Computed values

crystal, symmetry, method, G [GPa], E-modulus [GPa], experiment
TlMoO2(PO4), Fddd, r2SCAN, 22, 57, -
TlCd3Sr4, I4/mmm, r2SCAN, 18, 45, -
La3Si2, P4/mbm, r2SCAN+rVV10, 32, 82, -
ZrTm4N5, I4/m, r2SCAN, 157, 375, -
AgPS, Pnma, r2SCAN+D4, 17, 48, -
D022 NbPd3, I4/mmm, r2SCAN, 86, 229, -
orthorhombic GaLaO3, -, r2SCAN+rVV10, 89, 231, -
Ir2Sr2Ge, C2/c, r2SCAN, 37, 97, -
BiTi2, I4/mmm, r2SCAN+rVV10, 35, 92, -
Rh2LaGe2, I4/mmm, r2SCAN, 70, 176, -
Cu3AsS4, Pmn21, r2SCAN+rVV10, 37, 97, "Cu3AsS4 (phase not stated): shear modulus 47.5 GPa (298 K, ultrasound), Young's modulus 132 GPa (298 K)"
AgBC4N4, P-43m, r2SCAN+rVV10, 2, 6, -